Zr₆Co₂N (#14), (0 1 1)-oriented surface, NM calculation / DFT-r2SCAN / vacuum work function 3.89 eV
FeCo₅Ga₄ (#123), (1 1 0)-oriented surface / DFT-r2SCAN / surface energy 1.76 J m-2
HgCd₂S₃ (#9) / r²SCAN+rVV10 / area fraction of the dominant facet family in the Wulff shape 32 % / ECS sphericity 0.904
Cu₄FeGe₂S₇ (#5) / DFT-r2SCAN / magnetic moment per atom 0.00 μB per atom